[HISS] zinc-blende Si₀.₅Ge₀.₅, P_Si-V_Si pair, an ordered alloy, net spin 1 μB at charge 0 and 2 μB at charge -1 (remark: the spin is unsure; the same atoms are lower as another defect; such values missed their lab check): relaxation energy (charge 0, from the geometry of charge -1) = 0.18 eV, Huang Rhys factor (charge 0, from the geometry of charge -1) = 13, effective phonon energy (charge 0, along the 0/-1 configuration coordinate) = 14 meV, relaxation energy (charge -1, from the geometry of charge 0) = 0.18 eV, Huang Rhys factor (charge -1, from the geometry of charge 0) = 12, effective phonon energy (charge -1, along the 0/-1 configuration coordinate) = 15 meV
[HSE] α-quartz SiO2 in P3221, C on O's site next to interstitial Li, net spin 1 μB at charge 0 and 0 μB at charge -1 (remark: such values missed their lab check): relaxation energy (charge 0, from the geometry of charge -1) = 1.20 eV, Huang Rhys factor (charge 0, from the geometry of charge -1) = 23, effective phonon energy (charge 0, along the 0/-1 configuration coordinate) = 43 meV, relaxation energy (charge -1, from the geometry of charge 0) = 1.23 eV, Huang Rhys factor (charge -1, from the geometry of charge 0) = 22, effective phonon energy (charge -1, along the 0/-1 configuration coordinate) = 47 meV
[r²SCAN] beta-gallia, N_O-V_O pair, on the O site with 3 Ga neighbours at a mean 1.91 Å and the O site with 4 Ga neighbours at a mean 2.01 Å, net spin 0 μB at charge +1 and 1 μB at charge 0, in a metastable form at charge +1 (remark: one charge is never the lowest (negative U); such values missed their lab check): relaxation energy (charge +1, from the geometry of charge 0) = 1.70 eV
[HISS] rutile SnO2 in P42/mnm, Cr on Sn's site, net spin 2 μB at charge +2 and 1 μB at charge +1 (remark: the spin is unsure; such values missed their lab check): relaxation energy (charge +2, from the geometry of charge +1) = 1.32 eV, Huang Rhys factor (charge +2, from the geometry of charge +1) = 41, effective phonon energy (charge +2, along the +2/+1 configuration coordinate) = 27 meV, relaxation energy (charge +1, from the geometry of charge +2) = 1.34 eV, Huang Rhys factor (charge +1, from the geometry of charge +2) = 40, effective phonon energy (charge +1, along the +2/+1 configuration coordinate) = 29 meV
[r²SCAN] silicon, Au_Si-Liᵢ pair, net spin 1 μB at charge -1 and 0 μB at charge -2 (remark: one charge would lose its carrier to a band; such values missed their lab check): relaxation energy (charge -1, from the geometry of charge -2) = 0.06 eV, Huang Rhys factor (charge -1, from the geometry of charge -2) = 3.2, effective phonon energy (charge -1, along the -1/-2 configuration coordinate) = 20 meV, relaxation energy (charge -2, from the geometry of charge -1) = 0.07 eV, Huang Rhys factor (charge -2, from the geometry of charge -1) = 3.7, effective phonon energy (charge -2, along the -1/-2 configuration coordinate) = 20 meV
[r²SCAN] gallium antimonide, V_Ga center, net spin 1 μB at charge -2 and 0 μB at charge -3 (remark: depends on the cell's size; such values missed their lab check): relaxation energy (charge -2, from the geometry of charge -3) = 0.03 eV, Huang Rhys factor (charge -2, from the geometry of charge -3) = 3.4, effective phonon energy (charge -2, along the -2/-3 configuration coordinate) = 9 meV, relaxation energy (charge -3, from the geometry of charge -2) = 0.05 eV, Huang Rhys factor (charge -3, from the geometry of charge -2) = 4.1, effective phonon energy (charge -3, along the -2/-3 configuration coordinate) = 10 meV
[HSE] monoclinic IGZO in P2/m, Li_Zn-Li_Zn pair, with its cations ordered, net spin 1 μB at charge +1 and 0 μB at charge 0 (remark: from an extrapolated curve; such values missed their lab check): relaxation energy (charge +1, from the geometry of charge 0) = 1.17 eV, Huang Rhys factor (charge +1, from the geometry of charge 0) = 43
[DD-r²SCAN] cubic yttrium(III) oxide in Ia-3, Cu_Y center, on the Y site with 6 O neighbours at a mean 2.28 Å, net spin 1 μB at charge +1 and 2 μB at charge 0, in a metastable form at charge +1 (remark: may be a broken-symmetry spin state; such values missed their lab check): relaxation energy (charge +1, from the geometry of charge 0) = 1.03 eV, Huang Rhys factor (charge +1, from the geometry of charge 0) = 29, effective phonon energy (charge +1, along the +1/0 configuration coordinate) = 30 meV, relaxation energy (charge 0, from the geometry of charge +1) = 1.28 eV, Huang Rhys factor (charge 0, from the geometry of charge +1) = 34, effective phonon energy (charge 0, along the +1/0 configuration coordinate) = 33 meV
[DD-r²SCAN] HfZrO4 in Pc, interstitial N, net spin 0 μB at charge +1 and 1 μB at charge 0 (remark: a lower electronic state was found; such values missed their lab check): relaxation energy (charge +1, from the geometry of charge 0) = 1.76 eV
[HISS] aluminum nitride, Si_Al-V_N pair, net spin 1 μB at charge +1 and 0 μB at charge 0 (remark: such values missed their lab check): relaxation energy (charge +1, from the geometry of charge 0) = 0.85 eV, Huang Rhys factor (charge +1, from the geometry of charge 0) = 14, effective phonon energy (charge +1, along the +1/0 configuration coordinate) = 52 meV, relaxation energy (charge 0, from the geometry of charge +1) = 0.82 eV, Huang Rhys factor (charge 0, from the geometry of charge +1) = 13, effective phonon energy (charge 0, along the +1/0 configuration coordinate) = 53 meV
[r²SCAN] alpha-aluminium oxide, Taᵢ center, net spin 1 μB at charge +2 and 2 μB at charge +1 (remark: one charge is never the lowest (negative U); such values missed their lab check): relaxation energy (charge +2, from the geometry of charge +1) = 1.09 eV, Huang Rhys factor (charge +2, from the geometry of charge +1) = 12, effective phonon energy (charge +2, along the +2/+1 configuration coordinate) = 82 meV, relaxation energy (charge +1, from the geometry of charge +2) = 1.09 eV, Huang Rhys factor (charge +1, from the geometry of charge +2) = 12, effective phonon energy (charge +1, along the +2/+1 configuration coordinate) = 81 meV
[DD-r²SCAN] C in Fd-3m, Mg on C's site, net spin 1 μB at charge -1 and 0 μB at charge -2 (remark: such values missed their lab check): relaxation energy (charge -1, from the geometry of charge -2) = 0.15 eV, Huang Rhys factor (charge -1, from the geometry of charge -2) = 1.6, effective phonon energy (charge -1, along the -1/-2 configuration coordinate) = 95 meV, relaxation energy (charge -2, from the geometry of charge -1) = 0.16 eV, Huang Rhys factor (charge -2, from the geometry of charge -1) = 1.6, effective phonon energy (charge -2, along the -1/-2 configuration coordinate) = 102 meV
[r²SCAN] tetragonal strontium titanium oxide, Pt_Ti center, net spin 1 μB at charge +1 and 0 μB at charge 0 (remark: depends on the cell's size; may include a distortion of the host itself; from an extrapolated curve; such values missed their lab check): relaxation energy (charge +1, from the geometry of charge 0) = 0.64 eV, Huang Rhys factor (charge +1, from the geometry of charge 0) = 12
[DD-r²SCAN] rhombohedral LaAlO3 in R-3c, N on O's site, net spin 1 μB at charge +2 and 2 μB at charge +1, in a metastable form at charge +1 (remark: one charge is never the lowest (negative U); such values missed their lab check): relaxation energy (charge +2, from the geometry of charge +1) = 1.57 eV, Huang Rhys factor (charge +2, from the geometry of charge +1) = 60, effective phonon energy (charge +2, along the +2/+1 configuration coordinate) = 22 meV, effective phonon energy (charge +1, along the +2/+1 configuration coordinate) = 22 meV, emission width at 0 K (hole capture at charge +1) = 0.52 eV
[r²SCAN] zircon (ZrSiO₄), V_Zr center, net spin 1 μB at charge -3 and 0 μB at charge -4 (remark: one charge is never the lowest (negative U); such values missed their lab check): relaxation energy (charge -3, from the geometry of charge -4) = 0.51 eV, Huang Rhys factor (charge -3, from the geometry of charge -4) = 9.6, effective phonon energy (charge -3, along the -3/-4 configuration coordinate) = 33 meV, relaxation energy (charge -4, from the geometry of charge -3) = 0.84 eV, Huang Rhys factor (charge -4, from the geometry of charge -3) = 16, effective phonon energy (charge -4, along the -3/-4 configuration coordinate) = 42 meV
[HISS] gallium(III) nitride, Ca_Ga-P_N pair, net spin 0 μB at charge +3 and 1 μB at charge +2, in a metastable form at charge +2 (remark: it has rearranged away from the named sites; one charge is never the lowest (negative U); the same atoms are lower as another defect; a lower electronic state was found; such values missed their lab check): relaxation energy (charge +3, from the geometry of charge +2) = 2.05 eV, relaxation energy (charge +2, from the geometry of charge +3) = 2.31 eV
[HISS] bixbyite In2O3 in Ia-3, As on O's site, net spin 1 μB at charge +2 and 0 μB at charge +1 (remark: it has rearranged away from the named sites; one charge is never the lowest (negative U); such values missed their lab check): relaxation energy (charge +2, from the geometry of charge +1) = 0.87 eV, Huang Rhys factor (charge +2, from the geometry of charge +1) = 28, effective phonon energy (charge +2, along the +2/+1 configuration coordinate) = 26 meV, relaxation energy (charge +1, from the geometry of charge +2) = 0.91 eV, Huang Rhys factor (charge +1, from the geometry of charge +2) = 28, effective phonon energy (charge +1, along the +2/+1 configuration coordinate) = 28 meV
[HISS] beta-silicon nitride in P6₃/m, O_N-V_N pair, on the N site with 3 Si neighbours at a mean 1.73 Å and the N site with 3 Si neighbours at a mean 1.74 Å, net spin 1 μB at charge +1 and 0 μB at charge 0 (remark: one charge is never the lowest (negative U); such values missed their lab check): relaxation energy (charge +1, from the geometry of charge 0) = 1.10 eV, Huang Rhys factor (charge +1, from the geometry of charge 0) = 20, effective phonon energy (charge +1, along the +1/0 configuration coordinate) = 50 meV, relaxation energy (charge 0, from the geometry of charge +1) = 1.20 eV, Huang Rhys factor (charge 0, from the geometry of charge +1) = 19, effective phonon energy (charge 0, along the +1/0 configuration coordinate) = 55 meV
[r²SCAN] rutile TiO2 in P42/mnm, Au on Ti's site, net spin 1 μB at charge 0 and 0 μB at charge -1, in a metastable form at charge 0 and -1 (remark: one charge is never the lowest (negative U); depends on the cell's size; a lower state was found; such values missed their lab check): relaxation energy (charge 0, from the geometry of charge -1) = 0.90 eV, Huang Rhys factor (charge 0, from the geometry of charge -1) = 23, effective phonon energy (charge 0, along the 0/-1 configuration coordinate) = 32 meV, relaxation energy (charge -1, from the geometry of charge 0) = 0.85 eV, Huang Rhys factor (charge -1, from the geometry of charge 0) = 20, effective phonon energy (charge -1, along the 0/-1 configuration coordinate) = 35 meV
[DD-r²SCAN] monoclinic zirconium oxide in P2₁/c, Pt_Zr center, net spin 1 μB at charge -3 and 0 μB at charge -4, in a metastable form at charge -4 (remark: one charge is never the lowest (negative U); it has rearranged away from the named sites; a lower electronic state was found; such values missed their lab check): relaxation energy (charge -3, from the geometry of charge -4) = 1.54 eV, Huang Rhys factor (charge -3, from the geometry of charge -4) = 74, effective phonon energy (charge -3, along the -3/-4 configuration coordinate) = 18 meV, relaxation energy (charge -4, from the geometry of charge -3) = 1.59 eV, Huang Rhys factor (charge -4, from the geometry of charge -3) = 68, effective phonon energy (charge -4, along the -3/-4 configuration coordinate) = 20 meV
[HISS] monoclinic hafnium dioxide in P2₁/c, Hᵢ-Oᵢ pair, net spin 1 μB at charge +2 and 0 μB at charge +1, in a metastable form at charge +1 (remark: the pair isn't bound at some charges; one charge is only metastable; such values missed their lab check): relaxation energy (charge +1, from the geometry of charge +2) = 1.80 eV
[HSE] hafnon (hafnium orthosilicate), N_O center, net spin 1 μB at charge 0 and 0 μB at charge -1 (remark: such values missed their lab check): relaxation energy (charge 0, from the geometry of charge -1) = 1.25 eV, Huang Rhys factor (charge 0, from the geometry of charge -1) = 32, effective phonon energy (charge 0, along the 0/-1 configuration coordinate) = 33 meV, relaxation energy (charge -1, from the geometry of charge 0) = 1.26 eV, Huang Rhys factor (charge -1, from the geometry of charge 0) = 30, effective phonon energy (charge -1, along the 0/-1 configuration coordinate) = 35 meV
[HISS] 4H-silicon carbide, P_C-V_C pair, on the quasi-cubic site of C and the quasi-cubic site of C, net spin 0 μB at charge +3 and 1 μB at charge +2 (remark: the pair isn't bound at some charges; such values missed their lab check): relaxation energy (charge +3, from the geometry of charge +2) = 0.66 eV, Huang Rhys factor (charge +3, from the geometry of charge +2) = 15, effective phonon energy (charge +3, along the +3/+2 configuration coordinate) = 40 meV, relaxation energy (charge +2, from the geometry of charge +3) = 0.60 eV, Huang Rhys factor (charge +2, from the geometry of charge +3) = 14, effective phonon energy (charge +2, along the +3/+2 configuration coordinate) = 40 meV
[r²SCAN] alpha-quartz GeO2 in P3121, S on O's site, net spin 0 μB at charge +2 and 1 μB at charge +1, in a metastable form at charge +2 (remark: the same atoms are lower as another defect; such values missed their lab check): relaxation energy (charge +1, from the geometry of charge +2) = 2.98 eV